DFT results

| Compound | Space group | Functional | Remark | Energy of mixing from Zn2Ge3O8 and Zn2Sn3O8 in the C2/m structure [meV/atom] |
|---|---|---|---|---|
| Zn2SnGe2O8 | C2/m, No. 12 | r2SCAN+D3(BJ)-ATM | doubtful: it includes the strain energy of another functional's geometry | 28.96 |